Simulation summary

reconstructed β-Si<sub>3</sub>N<sub>4</sub>(0001) without any termination, one impact of a neutral 50 eV Ar atom, incident 75° off normal, on a line 1.55 Å from N 0.5 Å below the top and 1.64 Å from Si 0.9 Å below the top, slab at 0 K, depth measured down from the highest host atom, negative above it by r2SCAN molecular dynamics (remark: one trajectory, not a mean) → kinetic energy of the projectile (at 0.8 fs) 50.01 eV, kinetic energy of the projectile (at 5 fs) 50.00 eV, kinetic energy of the projectile (at 9.2 fs) 50.01 eV, kinetic energy of the projectile (at 13.4 fs) 50.04 eV, kinetic energy of the projectile (at 17.6 fs) 50.05 eV, kinetic energy of the projectile (at 21.7 fs) 50.04 eV
bare Ru(0001), one impact of a neutral 75 eV Ar atom, incident along the normal, on a line that passes 0.77 Å from Ru at the top and 1.30 Å from Ru 2.0 Å below the top, slab at 0 K, depths below the host's highest atom, negative above it by r2SCAN molecular dynamics (remark: one trajectory, not a mean) → kinetic energy of the projectile (at 0.7 fs) 75.02 eV, kinetic energy of the projectile (at 4.1 fs) 74.95 eV, kinetic energy of the projectile (at 7.5 fs) 74.76 eV, kinetic energy of the projectile (at 10.9 fs) 73.56 eV, kinetic energy of the projectile (at 14.5 fs) 63.56 eV, kinetic energy of the projectile (at 17.7 fs) 32.60 eV
free h-BN monolayer in vacuum, one impact of a neutral 25 eV Ar atom, perpendicular impact aimed 0.71 Å off a top B and 0.73 Å off a top N, slab held at 0 K, depths counted downward from the highest host atom, negative above it by r2SCAN molecular dynamics (remark: one trajectory, not a mean) → kinetic energy of the projectile (at 1.2 fs) 25.03 eV, kinetic energy of the projectile (at 7.1 fs) 24.83 eV, kinetic energy of the projectile (at 13 fs) 23.06 eV, kinetic energy of the projectile (at 20.4 fs) 13.52 eV, kinetic energy of the projectile (at 24.6 fs) 6.35 eV, kinetic energy of the projectile (at 42.6 fs) 0.12 eV
H-terminated Si(100)-(2×1) (one H per dimer atom), one impact of a neutral 25 eV H atom, normal incidence aimed 1.92 Å from one Si and 0.14 Å from another, these lying 1.2 Å and 2.5 Å below the top respectively, slab at 0 K, host's highest atom as depth zero with negative values above it by r2SCAN molecular dynamics (remark: the pseudopotentials make the closest collision's repulsion too low; one trajectory, not a mean) → kinetic energy of the projectile (at 5.6 fs) 21.15 eV, kinetic energy of the projectile (at 6.4 fs) 1.74 eV, kinetic energy of the projectile (at 9.3 fs) 22.22 eV, kinetic energy of the projectile (at 12.2 fs) 20.87 eV, kinetic energy of the projectile (at 15.2 fs) 20.31 eV, kinetic energy of the projectile (at 18.3 fs) 20.15 eV
bare MgO(100), one impact of a neutral 35 eV Ar atom, incident along the normal, aimed at a point 0.1 Å from the highest atom, which is O, on a line that passes 0.09 Å from O at the top and 0.10 Å from Mg 2.1 Å below the top, slab at 0 K, at the moment of the greatest force on the projectile by r2SCAN molecular dynamics (remark: the total energy wasn't well conserved; one trajectory, not a mean) → kinetic energy of the projectile 17.16 eV